Relaxed structures from a DFT study of the reaction MoOCl3* → MoOCl2* + Cl* on Mo(110) precovered with 10.7 NH per nm²

They can include metastable forms and reference structures, such as a clean host or a free molecule. Learned potentials proposed many of the starting structures, and made any amorphous part.

A slab (H12Mo64N12), relaxed in rev-vdW-DF2 with the first 32 atoms held:
88
Lattice="10.9074 0 0 -3.6358 10.2836 0 0 0 25" pbc="T T F"
Mo 0 0 6
Mo 2.727 0 6
Mo 5.454 0 6
Mo 8.181 0 6
Mo -0.909 2.571 6
Mo 1.818 2.571 6
Mo 4.545 2.571 6
Mo 7.272 2.571 6
Mo -1.818 5.142 6
Mo 0.909 5.142 6
Mo 3.636 5.142 6
Mo 6.363 5.142 6
Mo -2.727 7.713 6
Mo 0 7.713 6
Mo 2.727 7.713 6
Mo 5.454 7.713 6
Mo 0.909 1.285 8.226
Mo 3.636 1.285 8.226
Mo 6.363 1.285 8.226
Mo 9.089 1.285 8.226
Mo 0 3.856 8.226
Mo 2.727 3.856 8.226
Mo 5.454 3.856 8.226
Mo 8.181 3.856 8.226
Mo -0.909 6.427 8.226
Mo 1.818 6.427 8.226
Mo 4.545 6.427 8.226
Mo 7.272 6.427 8.226
Mo -1.818 8.998 8.226
Mo 0.909 8.998 8.226
Mo 3.636 8.998 8.226
Mo 6.363 8.998 8.226
Mo 2.655 0.001 10.443
Mo 1.81 2.584 10.448
Mo 4.505 2.58 10.442
Mo 3.695 5.132 10.429
Mo -0.031 7.735 10.409
Mo 2.706 7.701 10.447
Mo 4.467 10.272 10.435
Mo 7.202 10.28 10.442
Mo 7.228 2.612 10.491
Mo 9.983 2.612 10.5
Mo 6.41 5.147 10.498
Mo 0.966 5.152 10.469
Mo 5.437 7.7 10.476
Mo 8.173 7.723 10.453
Mo 1.736 10.27 10.453
Mo -1.771 5.148 10.559
Mo 1.942 6.493 12.549
Mo 8.687 1.262 12.643
Mo 0.538 1.227 12.672
Mo 3.227 1.269 12.678
Mo 5.922 1.298 12.662
Mo 3.139 3.939 12.72
Mo -0.773 6.476 12.702
Mo 4.556 6.566 12.662
Mo 0.839 9.028 12.706
Mo 3.523 9.102 12.719
Mo 0.414 3.866 12.758
Mo 5.907 3.986 12.804
Mo 7.336 6.541 12.768
Mo -1.904 9 12.77
Mo 6.248 9.079 12.764
Mo 8.642 3.942 12.968
N 7.305 2.45 13.717
N 10.037 2.409 13.75
N 4.558 2.615 13.747
N 1.853 2.576 13.76
N -2.072 7.364 13.999
N 5.909 7.394 13.977
N -3.253 9.949 14.021
N -0.496 9.935 13.979
N 2.178 9.959 13.977
N 4.884 9.985 13.994
N -0.744 4.983 14.064
N 7.232 4.981 14.093
H 7.256 2.469 14.747
H -0.82 2.409 14.779
H 1.903 2.536 14.79
H 4.537 2.563 14.778
H -2.097 7.316 15.025
H 5.856 7.419 15.002
H -3.278 9.959 15.048
H -0.498 9.951 15.007
H 2.138 10.01 15.001
H 4.825 10.02 15.018
H -0.8 5.086 15.085
H 7.168 5.134 15.109
